DFT results

At the PBEsol level, LaAg<sub>4</sub>In<sub>2</sub> in I4/mmm, #139 shows a lowest optical phonon frequency at Γ (imaginary shown as negative) of 51.12 1/cm, a ρ<sub>ab</sub> (phonon-limited, 300 K) of 24.51 μΩ cm, an e-ph resistivity at 300 K (I ∥ c) of 17.91 μΩ cm, an EPC constant λ of 0.367 and a conduction-electron mean free path at 300 K of 8.256 nm.
At the PBEsol level, ordered Ga<sub>1.5</sub>Al<sub>0.5</sub>NP in P3m1, #156 shows a mean atomic volume of 15 A^3/atom.